DFT results

When diffusion of interstitial Cu in rutile GeO2 (path: the lowest for long-range travel along one line, charge +2) is calculated with DFT-PBEsol (remark: the supercell may bias an open shell's anisotropy; not checked against measurements), the dE_m/dε for in-plane biaxial strain, (001) plane (ε > 0 in tension) is -17 meV/% and the change in migration barrier per unit tensile strain, uniaxial stress along [100] is -4 meV/%.

When diffusion of interstitial Mn in bixbyite In2O3 (path: the lowest for long-range travel, charge +2) is calculated with DFT-HSE06 (remark: the supercell may bias an open shell's anisotropy; not checked against measurements), the dE_m/dε for in-plane biaxial strain, (001) plane (ε > 0 in tension, min. over orientations) is -118 meV/%, the biaxial strain sensitivity of the activation energy for migration, (001) plane, tension positive, signed maximum over orientations is -6 meV/%, the minimum strain derivative of the migration barrier over orientations, uniaxial stress along [110] (tensile strain positive) is -94 meV/% and the largest (most positive) strain coefficient of the migration energy among orientations, under uniaxial tension along [110] is 56 meV/%.

When diffusion of interstitial Co in Al1 N1 (path: the lowest for long-range travel within one plane, charge +1) is calculated with DFT-HSE06 (remark: the supercell may bias an open shell's anisotropy; not checked against measurements), the dE_m/dε for in-plane biaxial strain, (001) plane (ε > 0 in tension) is 11 meV/%, the minimum strain derivative of the migration barrier over orientations, uniaxial stress along [100] (tensile strain positive) is -8 meV/% and the largest (most positive) strain coefficient of the migration energy among orientations, under uniaxial tension along [100] is 28 meV/%.

When diffusion of interstitial Co in 4H-SiC [P6_3mc] (path: the lowest for long-range travel within one plane, charge +1) is calculated with DFT-HSE06 (remark: the supercell may bias an open shell's anisotropy; not checked against measurements), the dE_m/dε for in-plane biaxial strain, (001) plane (ε > 0 in tension) is -87 meV/%, the minimum strain derivative of the migration barrier over orientations, uniaxial stress along [100] (tensile strain positive) is -99 meV/% and the largest (most positive) strain coefficient of the migration energy among orientations, under uniaxial tension along [100] is 21 meV/%.

When diffusion of interstitial Co in Ga1 N1 (path: the lowest for long-range travel within one plane, charge +2) is calculated with DFT-r2SCAN (remark: the supercell may bias an open shell's anisotropy; not checked against measurements), the dE_m/dε for in-plane biaxial strain, (001) plane (ε > 0 in tension) is -10 meV/%, the minimum strain derivative of the migration barrier over orientations, uniaxial stress along [100] (tensile strain positive) is -25 meV/% and the largest (most positive) strain coefficient of the migration energy among orientations, under uniaxial tension along [100] is 40 meV/%.

When diffusion of interstitial Cu in monoclinic HfO2 (path: the lowest for long-range travel, charge +2) is calculated with DFT-HSE06 (remark: a rival form or path lies close; the supercell may bias an open shell's anisotropy; not checked against measurements), the dE_m/dε for in-plane biaxial strain, (001) plane (ε > 0 in tension) is -19 meV/% and the change in migration barrier per unit tensile strain, uniaxial stress along [100] is 47 meV/%.

When diffusion of interstitial Cr in baddeleyite (ZrO2) (path: the lowest for long-range travel along one line, charge +3) is calculated with DFT-r2SCAN (remark: a rival form or path lies close; the supercell may bias an open shell's anisotropy; not checked against measurements), the dE_m/dε for in-plane biaxial strain, (001) plane (ε > 0 in tension) is -70 meV/% and the change in migration barrier per unit tensile strain, uniaxial stress along [100] is 43 meV/%.

We ran DFT-HSE06 on diffusion of interstitial Mn in O1 Zn1 (path: the lowest for long-range travel, charge +2) (remark: a rival form or path lies close; the supercell may bias an open shell's anisotropy; not checked against measurements) and found that its dE_m/dε for in-plane biaxial strain, (001) plane (ε > 0 in tension) is -18 meV/%, its minimum strain derivative of the migration barrier over orientations, uniaxial stress along [100] (tensile strain positive) is -41 meV/% and its largest (most positive) strain coefficient of the migration energy among orientations, under uniaxial tension along [100] is 16 meV/%.